DFT results

Calculations on a neutral vacancy on the iodine sublattice (site 2 of 4) in Tl2ZnI4 in P21, no. 4 (28-atom cell, from the pure elements) with DFT-r2SCAN yield an E_form of 3.39 eV.